Computed values

Ni₂Al₅ [#194], V_Al⁰ defect (next to 6 Al and 6 Ni), periodic cell with 28 atoms by r2SCAN -> mean outward displacement of first-shell atoms from the defect site -0.058 Å, largest host-atom relaxation distance 0.174 Å
InGa₂AlO₆ [#146], V_Ga⁰ defect (site 1 of 2), periodic cell with 40 atoms by PBEsol -> mean outward displacement of first-shell atoms from the defect site 0.171 Å, largest host-atom relaxation distance 0.420 Å